First-principles data

formula & case & method & remark & result \\
\hline
Co(acac)2 adsorbed on Co/Si-terminated CoSi(100) precovered with 2.6 N(CH3)2 per nm² & 1.56 nm² cell, acac: acetylacetonate & optB88-vdW//rev-vdW-DF2 & the same calculation in rev-vdW-DF2 missed its lab check on clean surfaces & adsorption energy (negative if bound) -1.50 eV; change in adsorption energy from the clean surface (positive if weaker) 1.53 eV \\
adsorbed N$_2$O on Ir(111) (cyclopentadienyl precoverage 1.9 nm⁻²) & slab area 1.61 × 10⁻¹⁴ cm² per cell & RPBE//rev-vdW-DF2 & the same calculation in rev-vdW-DF2 missed its lab check on clean surfaces; the layer rearranges into a lower form than its reference & adsorption energy (negative if bound) 0.11 eV \\
SiH3OC(CH3)(CHC(CH3)(O)) adsorbed on Ni/Si-terminated NiSi(010) (axes b < a < c) & - & rev-vdW-DF2 & this method missed its lab check; a lower, chelated state may have been missed & adsorption energy (negative if bound) -3.08 eV; formation energy (against CH4(g), H2O(g), SiH4(g) and H2(g)) 2.06 eV \\
NiCp(NO) adsorbed on Si-terminated NiSi2(111) precovered with 7.8 Cl per nm² & 1.15 nm² cell & r²SCAN+rVV10//rev-vdW-DF2 & the same calculation in rev-vdW-DF2 missed its lab check on clean surfaces; an adsorbed state may be short-lived & adsorption energy (negative if bound) -0.37 eV \\